Crystal	Symmetry	System	experiment	Functional	Calculated widest gap near the Fermi level [eV]	Calculated gap between filled and empty levels [eV]
HfO2	Pca21	-	HfO2 (monoclinic, P21/c): band gap = 6.0 eV (approximate)	r2SCANh	5.786	5.786
AlN	F-43m	Na substituting for Al, 1 in 27	undoped AlN (zinc blende, F-43m): band gap = 5.34 eV (indirect)	optB88-vdW	2.666	0.000